DFT results

| formula | space group | case | method | result |
|---|---|---|---|---|
| CuPt-ordered InAs0.5Sb0.5 | - | 6 GPa | DFT-r2SCAN | lattice parameter along the a axis 4.335 Å; c lattice constant 21.30 Å; mass per unit volume 6.125 g/cc; mean nearest-neighbour (NN) spacing 2.615 Å; shortest In–X distance (X in the first shell) 2.569 Å; largest In–ligand distance in the first coordination shell 2.743 Å |
| CsGeS5Ta | P-1 | (001)-plane biaxial strain: +1.2% | DFT-r2SCAN | strain energy Es 0.848 meV per atom; mean in-plane stress σ∥ (positive = tensile) 0.472 GPa |
| Ga3La3Pd2Rh | P-62m | - | DFT-r2SCAN | atomic volume 21 A^3/atom |
| Nb11W | Immm | +0.75% uniaxial deformation along [010] | DFT-HSE06 | calculated E_gap 0.0 eV |
| Pu3Sn | P4mm | (100)-plane biaxial strain: +0.5% | DFT-PBEsol | calculated E_gap 0.0 eV |
| Ge4SSeTe2 | R3m | R3m ordering, 30% unlike pairs | DFT-r2SCAN | me* 0.25 m0 |
| Mn2NiPdSb2 | R3m | - | MACE-MPA-0 (machine-learned potential) | Hill shear modulus 36.39 GPa; E_VRH 97.04 GPa; elastic modulus C11 145.1 GPa; elastic modulus C12 71.60 GPa; elastic modulus C13 70.59 GPa; elastic modulus C33 158.0 GPa |
| Fe4Pt6CoNi | P4/mmm | at 6 GPa | DFT-r2SCAN | atomic volume 13 A^3/atom |